Simulation summary

LiInGeO4 (space group Pnma) by r2SCAN+rVV10 → electron effective mass 0.35 mₑ
BaTh3Cu2Ge4 (space group R-3m) by r²SCAN → magnetization M 0.0 μB per atom
WMo2S6 (space group Cmcm) by r2SCAN+rVV10 → magnetization M 0.0 μB per atom
Th(NH$_2$)N (space group P2$_1$, no. 4), (100) surface by r2SCAN+rVV10 → valence band maximum below the vacuum level 4.1 eV
TaOF$_3$ (space group Cmcm, no. 63) by evGW0 → calculated energy gap 6.3 eV
GaZrSe (space group I4/mmm) by r2SCAN+rVV10 → mean atomic volume 19 Å^3/atom
NdNiGe$_3$ (space group I4mm, no. 107) by r²SCAN → formation enthalpy -0.6 eV/atom
BaPdAl (space group P4/nmm) by r2SCAN+rVV10 → mean atomic volume 27 Å^3/atom
IrGaSn (space group P4/nmm) by r²SCAN → density 10.97 g/cm3, E$_{hull}$ (compound itself excluded from the hull) 105 meV/atom, cohesive energy (E$_{coh}$) 4.70 eV/atom, DOS(E$_F$) 0.54 per eV per atom
YZrSb (space group I4/mmm, no. 139) by r2SCAN+rVV10 (remark: the magnetic order is undecided) → highest magnetic moment on any atom 0.08 Bohr magnetons, magnetization 0.05 T, magnitude of the spin polarisation P at the Fermi energy 21 %, energy by which FM order is favored over the best competing order 0.0 meV per magnetic atom
CsCaAl6Si2 (space group P4/mmm), (001) surface by GGA-PBE → surface energy γ 0.2 J/m^2
Hg3UCl12 (space group P-31m), (0001) facet by r2SCAN+rVV10 → depth of the valence band maximum below the vacuum level in semilocal DFT 7.87 eV, electron affinity at the semilocal level 6.43 eV
Ge in Si(001) at +4% strain under Sb at Δμ = −0.05 eV by VASP (PBE) → surface energy per unit area 0.318 J/m^2, clearing threshold in Δμ -1.01 eV, averaged surface stress 0.201 N/m, distance in chemical potential to a phase boundary 0.83 eV
In4AsP2Sb at −2% strain by golden rule with model ε(q) on k·p from HSE with spin-orbit coupling, exact exchange interpolated by composition → log₁₀ C$_n$ (direct Auger) -28.09 cm⁶/s, log10 of the direct hhe Auger coefficient -27.74 cm⁶/s
wurtzite AlP (space group P6$_3$mc, no. 186) by r2SCAN+rVV10 → calculated energy gap 2.2 eV; vs measured: AlP (phase not stated): band gap 2.5 eV (at 0 or 4 K)
Li4O(OH)2 (space group C2/m) by r²SCAN → magnetization M 0.0 μB per atom